Calculated properties

Crystal & Space group & System & Functional & Result \\
\hline
MoW3S6Se2 & Cm & -1.6% uniaxial strain along [001] & PBE+D3(BJ) & d_max from S to its first coordination shell 2.414 Å; average lateral strain 0.278 % \\
CrCS & Pmn21 & - & DFT (PBEsol) & d_max from S to its first coordination shell 1.715 Å \\
ZnCd3S4 & Cm & +1% axial strain in the [001] direction & DFT (PBEsol) & d_max from S to its first coordination shell 2.549 Å; average lateral strain -0.351 % \\
Sb4S3Se3 & Pm & -0.5% axial strain in the [010] direction & r2SCAN+D3(BJ) & d_max from S to its first coordination shell 2.693 Å \\
La4S5O & Cm & under biaxial strain of -2.4% in the (001) plane & DFT (PBE) & d_max from S to its first coordination shell 3.424 Å; out-of-plane strain ε_⊥ for the (001) orientation 2.691 % \\
TaVS5 & Pm & under 5 GPa & DFT (LDA) & d_max from S to its first coordination shell 2.367 Å; relative change in volume ΔV/V_0 -10.21 % \\
HfZrTi2S8 & Cmm2 & +2% biaxial strain in the (001) plane & DFT (PBE) & d_max from S to its first coordination shell 2.649 Å; out-of-plane strain ε_⊥ for the (001) orientation -1.447 % \\
In2TeS & Fmmm & -0.8% axial strain in the [001] direction & DFT (r2SCAN) & d_max from S to its first coordination shell 2.504 Å; average lateral strain 0.196 % \\
Mo4Te7S & Cm & under biaxial strain of -1.5% in the (001) plane & rev-vdW-DF2 & d_max from S to its first coordination shell 2.442 Å; out-of-plane strain ε_⊥ for the (001) orientation 0.557 % \\
PdSeS & P21/c & +0.5% axial strain in the [001] direction & rVV10 & d_max from S to its first coordination shell 2.415 Å; average lateral strain -0.082 % \\
Sn4Ge4Te9S3 & P1 & - & rVV10 & d_max from S to its first coordination shell 2.299 Å \\
Zn7SSe6 & Imm2 & +2.4% uniaxial strain along [100] & DFT (PBEsol) & d_max from S to its first coordination shell 2.378 Å; average lateral strain -0.725 % \\
ZrPtS4 & C2/m & under biaxial strain of +1.5% in the (100) plane & PBE+D3(BJ) & d_max from S to its first coordination shell 2.575 Å; out-of-plane strain ε_⊥ for the (100) orientation -1.183 % \\
MnNiP2S6 & C2 & -2.4% biaxial strain in the (001) plane & rev-vdW-DF2 & d_max from S to its first coordination shell 2.034 Å; out-of-plane strain ε_⊥ for the (001) orientation 1.033 % \\
MoWS4 & C2/m & -0.5% biaxial strain in the (100) plane & PBE+D3(BJ) & d_max from S to its first coordination shell 2.403 Å; out-of-plane strain ε_⊥ for the (100) orientation 0.169 % \\
BiIr2NbS8 & Pmn21 & under biaxial strain of +2% in the (001) plane & r2SCAN+D3(BJ) & d_max from S to its first coordination shell 2.678 Å; out-of-plane strain ε_⊥ for the (001) orientation -1.911 % \\
Zr2O3S & Pmm2 & - & DFT (PBE) & d_max from S to its first coordination shell 2.771 Å \\
WMo3S4Se4 & Pm & under biaxial strain of +1% in the (001) plane & rev-vdW-DF2 & d_max from S to its first coordination shell 2.432 Å; out-of-plane strain ε_⊥ for the (001) orientation -0.440 % \\
WMo3S8 & Imm2 & +1.5% uniaxial strain along [100] & PBE+D3(BJ) & d_max from S to its first coordination shell 2.412 Å; average lateral strain -0.271 % \\
TaMo2ReS8 & P2/m & under 3 GPa & r2SCAN+D3(BJ) & d_max from S to its first coordination shell 2.433 Å; relative change in volume ΔV/V_0 -5.219 % \\
W2Mo2S7Se & Cm & -1.2% biaxial strain in the (100) plane & PBE+D3(BJ) & d_max from S to its first coordination shell 2.404 Å; out-of-plane strain ε_⊥ for the (100) orientation 0.427 % \\
AgInSeS & I212121 & under biaxial strain of +1% in the (010) plane & DFT (PBE) & d_max from S to its first coordination shell 2.566 Å; out-of-plane strain ε_⊥ for the (010) orientation -1.376 % \\
W2S3Se & Cm & under biaxial strain of -2% in the (100) plane & PBE+D3(BJ) & d_max from S to its first coordination shell 2.402 Å; out-of-plane strain ε_⊥ for the (100) orientation 1.075 % \\
PbSO3 & P21/m & +2% uniaxial strain along [001] & DFT (PBEsol) & d_max from S to its first coordination shell 1.545 Å; average lateral strain -0.441 % \\
BaAg2SnS4 & I222 & under biaxial strain of -0.5% in the (001) plane & DFT (r2SCAN) & d_max from S to its first coordination shell 2.457 Å \\
Ti2Sn3S10 & C2/m & +0.75% axial strain in the [010] direction & PBE+D3(BJ) & d_max from S to its first coordination shell 2.626 Å; average lateral strain -0.200 % \\
Mg3HgSTe3 & Pmm2 & +1% axial strain in the [100] direction & DFT (PBEsol) & d_max from S to its first coordination shell 2.642 Å; average lateral strain -0.349 % \\
Pb7S5Te2 & C2/m & +0.75% axial strain in the [010] direction & DFT (PBEsol) & d_max from S to its first coordination shell 3.073 Å; average lateral strain -0.247 % \\
Cd2Zn8S8TeSe & Pm & +1.5% axial strain in the [100] direction & DFT (PBEsol) & d_max from S to its first coordination shell 2.521 Å; average lateral strain -0.449 % \\
Ge8SSe3Te4 & Pm & +1.6% uniaxial strain along [010] & rev-vdW-DF2 & d_max from S to its first coordination shell 2.577 Å; average lateral strain -0.579 % \\
AgS & C2/c & under biaxial strain of -2.4% in the (001) plane & DFT (PBEsol) & d_max from S to its first coordination shell 2.507 Å; out-of-plane strain ε_⊥ for the (001) orientation 2.903 % \\
stephanite (Ag5SbS4) & - & under biaxial strain of +2% in the (010) plane & DFT (PBEsol) & d_max from S to its first coordination shell 2.910 Å; out-of-plane strain ε_⊥ for the (010) orientation -2.314 % \\